First-principles data

When the reaction CH3CH* → CH2CH* + H* on Si-terminated tetragonal MoSi2(112) is calculated with RPBE//rev-vdW-DF2, the activation barrier from the adsorbed reactant is 1.21 eV.
When CCHCHCC* dissociation into CCHCHC* and C* on Rh(211) is calculated with rev-vdW-DF2 (remark: this method missed its lab check), the activation barrier from the adsorbed reactant is 1.31 eV.
When SiHCH₃* → SiCH₃* + H* on Ru(0001) is calculated with optB88-vdW//rev-vdW-DF2 (remark: the same calculation in rev-vdW-DF2 missed its lab check; a bond is so stretched that an adsorbate may be little more than its pieces), the activation barrier from the adsorbed reactant is 0.15 eV.
When SiH₃Cl* → SiH₂Cl* + H* on Si-precovered Ni/Si-terminated NiSi(111) (2.6 Si/nm²) (lateral cell area: 1.16 nm²) is calculated with rev-vdW-DF2 (remark: this method missed its lab check on clean surfaces' barriers), the activation barrier from the adsorbed reactant is 0.29 eV, the reverse activation barrier from the separately adsorbed products is 1.00 eV and the energy of the transition state relative to the gas-phase reactant is -0.05 eV.
We ran r²SCAN+rVV10//rev-vdW-DF2 on the reaction CH3C* → CH3* + C* on Si-terminated TiSi(210) (axes b < c < a) (remark: the same calculation in rev-vdW-DF2 missed its lab check) and found that its activation barrier from the adsorbed reactant is 2.23 eV.
We ran optB88-vdW//rev-vdW-DF2 on bond cleavage in MoO₂Br* yielding MoO₂* and Br* on the Mo/N-terminated (001) facet of β-phase Mo₂N (remark: the same calculation in rev-vdW-DF2 missed its lab check; the barrier may be too low, as DFT didn't follow the whole path) and found that its activation barrier from the adsorbed reactant is 0.58 eV.
When the surface reaction CHCHCHCHC_ads → CHCHCH_ads + CHC_ads at the Al/Ir-terminated (110) surface of IrAl is calculated with RPBE//rev-vdW-DF2, the activation barrier from the adsorbed reactant is 0.88 eV.
We ran RPBE//rev-vdW-DF2 on the reaction Pt(acac)2* → Pt(CH3C(O)CHC(CH2)O)(acac)* + H* on Si-terminated PtSi(011) (axes b < a < c) (acac: acetylacetonate) and found that its activation barrier from the adsorbed reactant is 1.63 eV and its energy of the transition state relative to the gas-phase reactant is 1.22 eV.
We ran r²SCAN+rVV10//rev-vdW-DF2 on the reaction Cu(hfac)(vtms)* → Cu(hfac)* + vtms* on Al-terminated θ-CuAl2(001) precovered with 5.5 CH3 per nm² (1.83 nm² cell, hfac: hexafluoroacetylacetonate, vtms: vinyltrimethylsilane, SiC5H12) (remark: the same calculation in rev-vdW-DF2 missed its lab check on clean surfaces' barriers; the surface itself rearranges; the layer rearranges into a higher form than its reference, and a lower one may exist; it may split as it lands; the saddle has no imaginary mode on a rigid slab; further bonds break past the saddle) and found that its activation barrier from the adsorbed reactant is 1.42 eV.
We ran optB88-vdW//rev-vdW-DF2 on the reaction cyclo[CCHCHCHCH]* → CHCHCHCHC* on Ir(111) (remark: the same calculation in rev-vdW-DF2 missed its lab check) and found that its activation barrier from the adsorbed reactant is 0.92 eV.
We ran optB88-vdW//rev-vdW-DF2 on NiI* → Ni* + I* on Si-terminated NiSi₂(111) (remark: the same calculation in rev-vdW-DF2 missed its lab check) and found that its activation barrier from the adsorbed reactant is 0.44 eV.
We ran RPBE//rev-vdW-DF2 on SiCl₂I₂* decomposition to SiClI₂* + Cl* on the Si termination of C49-TiSi₂(021) in the a < c < b cell setting (remark: a lower path, on which other bonds change too, may exist; the reactant is unbound in this method, so this means little) and found that its activation barrier from the adsorbed reactant is 0.66 eV.
We ran optB88-vdW//rev-vdW-DF2 on the reaction CH3C(C)CH3* → CH3C(C)CH2* + H* on Ni(111) (remark: the same calculation in rev-vdW-DF2 missed its lab check) and found that its activation barrier from the adsorbed reactant is 0.91 eV.
We ran rev-vdW-DF2 on the reaction Mo((CH3)3CN)2(N(CH3)2)2* → Mo((CH3)3CN)(N(CH3)2)2* + (CH3)3CN* on Mo(110) precovered with 3.4 C2H5 per nm² (lateral cell area: 1.75 nm²) (remark: this method missed its lab check on clean surfaces' barriers; the layer rearranges into a higher form than its reference, and a lower one may exist) and found that its activation barrier from the adsorbed reactant is 0.67 eV.
We ran rev-vdW-DF2 on the reaction COH* → OH* + C* on Si-terminated IrSi(011) (axes b < a < c) (remark: this method missed its lab check) and found that its activation barrier from the adsorbed reactant is 0.96 eV.
We ran rev-vdW-DF2 on *AlH₃ → *AlH₂ + *H on RuAl(100) (Al-terminated) (remark: this method missed its lab check) and found that its activation barrier from the adsorbed reactant is 0.83 eV and its energy of the transition state relative to the gas-phase reactant is -1.58 eV.